| Crystal | Space group | Case | Functional | Result |
|---|---|---|---|---|
| monoclinic Na6Ge2Se7 | C2/c | - | r2SCAN+rVV10 | modulus of rigidity 12 GPa; E 31 GPa |
| RbScS2 | P63/mmc | neutral S vacancy | r2SCAN | M_tot(with vacancy) − M_tot(pristine) 0.85 μB |